Calculated properties

1. ZrTi3C2S2 (P3m1), (11-20) surface, 6.5 Å film: PBEsol specific surface energy 2.46 J/m2
2. Al₂Ir₃Mn (10-10) (P-3m1), 3.7 Å slab: r2SCAN (remark: doubtful) specific surface energy 2.72 J/m2
3. GeO₈TiZr₂ (100) (Cmmm), 9.9 Å slab: r2SCAN+D3(BJ) specific surface energy 1.32 J/m2
4. CsFH₂Na₂ (010) (Immm), 11.5 Å slab: PET-MAD-S 1.6 (machine-learned potential) specific surface energy 0.29 J/m2
5. Zr5Fe4Co (P4/mmm), (110) surface, 8.9 Å film: EAM (force field) specific surface energy 2.28 J/m2
6. Nb₃Se₄ (0001) (P6₃/m), 3.4 Å slab: r2SCAN specific surface energy 0.59 J/m2
7. Al₂GaP₂Sb (010) (Cm), 6.0 Å slab: HSE12s+SOC (remark: doubtful: it includes the strain energy of another functional's geometry) specific surface energy 0.82 J/m2
8. Mg₂Nb₂O₇ (110) (C2/m), 5.2 Å slab: LDA (remark: doubtful: it includes the strain energy of another functional's geometry) specific surface energy 1.16 J/m2
9. Ca₂Ta₂O₇ (calcium pyrotantalate) (C2/m), (110) face, 5.4 Å slab: AM05 (remark: doubtful: it includes the strain energy of another functional's geometry) specific surface energy 0.80 J/m2
10. Mo₂TaTi₂ (0001) (R-3m), 4.6 Å slab: EAM (force field) specific surface energy 1.80 J/m2
11. F₆MgMn₂ (10-11) (R-3), 9.2 Å slab: HSE06 specific surface energy 0.36 J/m2
12. Pb₃SSe₂ (11-20) (P-3m1), 8.5 Å slab: PBEsol specific surface energy 0.36 J/m2
13. TaRu6Ga5 (Cmmm), (010) surface, 19.2 Å film: PET-MAD-S 1.6 (machine-learned potential) specific surface energy 1.93 J/m2
14. TaSiC2 (Cm), (010) surface, 8.1 Å film: HSE06 (remark: doubtful: it includes the strain energy of another functional's geometry) specific surface energy 2.04 J/m2
15. HgTl (110) (Pm-3m), 13.3 Å slab: LDA (VWN) (remark: doubtful: it includes the strain energy of another functional's geometry) specific surface energy 0.38 J/m2
16. CsCuSe (Cmcm), (100) surface, 8.2 Å film: HSE06 specific surface energy 0.28 J/m2
17. NaSrBi (P-62m), (10-10) surface, 21.6 Å film: sX-LDA (remark: doubtful: it includes the strain energy of another functional's geometry) specific surface energy 0.64 J/m2
18. Ni₂Ti₂Zn₃ (10-11) (R-3m), 10.7 Å slab: MACE-MPA-0 (machine-learned potential) specific surface energy 1.86 J/m2
19. AsHfPZr (11-20) (P-3m1), 3.7 Å slab: HSE06 (remark: doubtful: it includes the strain energy of another functional's geometry) specific surface energy 1.33 J/m2
20. CaMgP (100) (I4/mmm), 4.1 Å slab: r2SCAN specific surface energy 0.82 J/m2
21. La₂N₄W (001) (Fddd), 6.6 Å slab: PET-MAD-S 1.6+D3(BJ) (machine-learned potential) specific surface energy 1.25 J/m2
22. CoNi₂ (110) (C2/c), 10.6 Å slab: GAM (remark: doubtful: it includes the strain energy of another functional's geometry) specific surface energy 2.59 J/m2
23. SrHOBr (C2/m), (010) surface, 8.5 Å film: MACE-MPA-0+D3(BJ) (machine-learned potential) specific surface energy 0.56 J/m2
24. As₂In₅P₃ (100) (C2), 18.8 Å slab: HSE06 (remark: doubtful: it includes the strain energy of another functional's geometry) specific surface energy 0.90 J/m2
25. MgPt₈ (110) (I4/mmm), 5.9 Å slab: EAM (force field) specific surface energy 2.56 J/m2
26. AlMg₅Pt₆ (001) (Immm), 6.2 Å slab: HSE06 (remark: doubtful: it includes the strain energy of another functional's geometry) specific surface energy 1.47 J/m2
27. CmAs (Fm-3m), (001) surface, 14.5 Å film: r2SCAN specific surface energy 0.74 J/m2
28. AuHf₂Rh₂ (100) (P4/mbm), 11.0 Å slab: PET-OMat-S (machine-learned potential) specific surface energy 1.61 J/m2
29. MoRuNi (P21/m), (010) surface, 10.6 Å film: HSE06 (remark: doubtful: it includes the strain energy of another functional's geometry) specific surface energy 2.72 J/m2
30. SrInAlTe4 (P4/nbm), (100) surface, 4.1 Å film: PET-OMat-S (machine-learned potential) specific surface energy 0.16 J/m2
31. Ba2As (Fm-3m), (110) surface, 16.4 Å film: r2SCAN+SOC (remark: doubtful: it includes the strain energy of another functional's geometry) specific surface energy 0.49 J/m2
32. Pd₄Pt (110) (I4/m), 4.3 Å slab: r2SCAN specific surface energy 1.85 J/m2